With DFT-PBEsol, we obtain for BaS2 (barium sulfide) (I4/mcm) (+0.5% biaxial strain in the (001) plane) an energy relative to the unstrained structure of 0.332 meV atom⁻¹ and a mean biaxial stress (tension positive) of 0.452 GPa.
With SevenNet-l3i5 (machine-learned potential), we obtain for NiCuAl2 (P3m1) an elastic modulus C44 of 46.13 GPa, a ν_VRH of 0.364, a vL (polycrystal) of 5.592 km s⁻¹, a transverse elastic wave velocity in the polycrystal of 2.584 km s⁻¹ and an elastic-constant Debye temperature TD of 364.1 K.
Calculations on intermetallic InAgZn (P-6m2) with PET-MAD-S 1.6 (machine-learned potential) yield an E_f of 0.08 eV atom⁻¹.
Calculations on intermetallic SrNiAuCd (R3m) (+3% biaxial strain in the (11-20) plane) with DFT (r2SCAN) yield an a-axis lattice constant of 4.614 Å, a lattice constant c of 16.22 Å, a calculated density of 7.819 g/cm3, a nearest-neighbor distance averaged over all atoms of 2.724 Å, a shortest Sr–X distance (X in the first shell) of 2.996 Å and a distance from strontium to the furthest atom in its first coordination sphere of 3.716 Å.